formula, space group, system, theory, remark, result
Y2AgAu3Al4, P-4m2, "(112) surface, ending in AuAl over Y2AgAuAl2", r2SCAN, -, displacement of surface aluminum atoms away from the middle of the slab 0.01 Å; displacement of surface gold atoms away from the middle of the slab -0.33 Å
CaAs2O6, P-31m, As vacancy, r²SCAN with HSE06 band edges, -, "zero-phonon line energy E_ZPL for capture of an electron by the defect with charge 0 2.89 eV; Franck–Condon shift for electron capture at charge 0 1.72 eV; average phonon energy ⟨ħω⟩ for electron trapping at a defect of charge 0 76 meV; Huang–Rhys factor S (lower bound, electron capture, q = 0) 22.7; classical barrier for electron capture by multiphonon emission at a center of charge 0 0.20 eV; peak emission energy Eem for electron capture at charge 0 (if radiative) 1.16 eV"
cubic Sc2O3, Ia-3, Mg on Sc's site next to a vacancy of Sc, HSE06, Mg_Sc–v_Sc(-4) may not be converged, metastable trap level Et − Ev (3-/4-) 2.12 eV; metastable trap depth Ec − Et (3-/4-) 3.57 eV
GeS, P21/m, "As on Ge's site, in the growth that favours it most", r²SCAN+rVV10 with HSE06 band edges, "The perfect crystal gains by a distortion that a defect or a carrier set off in another calculation, so it is probably unstable at 0 K, and these numbers are for the undistorted form", "E_f(q = +1, EF = E_VBM) 0.86 eV"
PaOSeCl, No. 160, -, r²SCAN+rVV10, -, NN Pa–O separation 2.22 Å; NN O–Cl separation 2.86 Å; NN Pa–Se separation 2.88 Å
MgZn2O3, No. 44, Zn-site Ho, r²SCAN with HSE06 band edges, 4f levels left out, trap level Et − Ev (+/0) 3.14 eV; trap depth Ec − Et (+/0) 0.06 eV
Cu2BS3, No. 9, "(110) surface, terminated by Cu over S and Cu", r2SCAN, -, E_vac − EF 5.56 eV
Cu2TcBr6, R-3, -, r²SCAN+rVV10, -, energy above the ground-state hull 0.0 meV atom⁻¹; cohesive energy 3.12 eV per atom; ρ 5.18 g/cc